Computed values

Crystal  Space group  Functional  Shear modulus (Hill average) [GPa]  Young's modulus (Hill average) [GPa]  Elastic constant C11 [GPa]  Elastic constant C12 [GPa]  Elastic constant C13 [GPa]  Elastic constant C33 [GPa]
Co4Al3Si  P4/mmm  MACE-MPA-0 (machine-learned potential)  108.1  275.1  307.5  154.4  150.8  291.3